Simulation summary

Li2BeSiO4 in Pc
functional: r2SCAN meta-GGA
remark: signs depend on the cell's orientation
r11 Pockels coefficient: 1.29 pm/V
r31 Pockels coefficient: -0.59 pm/V
r21 Pockels coefficient: -0.46 pm/V
r53 Pockels coefficient: -0.39 pm/V
r62 Pockels coefficient: -0.38 pm/V
r51 Pockels coefficient: -0.15 pm/V

MnZrF6 in R-3
functional: r²SCAN+U
Mn phonon band center: 206 cm⁻¹
Zr phonon band center: 243 cm⁻¹
F phonon band center: 264 cm⁻¹